gaseous SiCl3(NSi2H6), name: trichloro(disilylamino)silane by ωB97M-V without VV10//ωB97X-D3(BJ) (remark: not checked against measurements) -> mean static electronic polarizability 17.9 Å³
gaseous GeClI2, name: chlorodiiodogermyl radical by ωB97M-V without VV10//ωB97X-D3(BJ) (remark: not checked against measurements) -> mean static electronic polarizability 18.2 Å³
gaseous IrH2F2, name: difluorodihydridoiridium by ωB97M-V without VV10//ωB97X-D3(BJ) (remark: not checked against measurements) -> mean static electronic polarizability 5.65 Å³
gaseous AsH2(OMe), name: methoxyarsine by ωB97M-V without VV10//ωB97X-D3(BJ) (remark: not checked against measurements) -> mean static electronic polarizability 7.47 Å³